Computed values

formula  system  method  remark  structural relaxation energy of the q = -1 state from the atomic positions of the q = 0 state [eV]  SHR in charge state -1, from the geometry of charge state 0
antiferrodistortive SrTiO3  Tc_Ti center, M_tot = 3 μ_B at q = 0, M_tot = 2 μ_B at q = -1  HISS  depends on the cell's size; may include a distortion of the host itself; from an extrapolated curve; such values missed their lab check  0.80  16